Calculated properties

| compound | symmetry | method | result |
|---|---|---|---|
| Cr4O(PO4)2 | P21/c | r²SCAN+U | net moment 0.00 μB/atom |
| tetragonal Au4Si | I-42m, no. 121 | r2SCAN | width of the hyperbolic range of photon energy 0.00 eV; chroma C* 4.1; lightness L* 83; redness a* -1; yellowness b* 4; least plasma energy over polarisations 3.25 eV |